Simulation summary

Q: What does HSE06+D3(BJ) give for Hf3PtSe8 [P-3m1] (-3% biaxial strain parallel to (0001))?
A: The calculated energy band gap is 0.64 eV.

Task: estimate the mBEEF result for A15 Mo3Pt [Pm-3n] (at a pressure of 10 GPa).
Answer: DOS near E_F (about ±0.2 eV) 0.947 states/eV per atom